Simulation summary

Compound, Symmetry, Case, Functional, Remark, Result
AgCuPdSn, "F4̄3m, cubic", on the lattice of AgCuNiSn, LAK, -, density of states within about 0.2 eV of the Fermi level 0.269 states/eV per atom; mean Fermi velocity 12.29 10⁵ m/s
Co2NiCu2, P3m1, +1.5% uniaxial strain along [0001], DFT-PBEsol, doubtful, density of states within about 0.2 eV of the Fermi level 0.848 states/eV per atom; spin polarisation near the Fermi level -61.07 %; energy relative to the unstrained cell 2.295 meV/atom
NbMoN₂, "P6̄m2, hexagonal", +6.75% shear strain between [0001] and [1-100], SCAN, -, density of states within about 0.2 eV of the Fermi level 0.397 states/eV per atom
In₂AlAsSb₂, "P3m1, trigonal", +0.8% biaxial strain in the (0001) plane, DFT-PBEsol, doubtful, density of states within about 0.2 eV of the Fermi level 0.046 states/eV per atom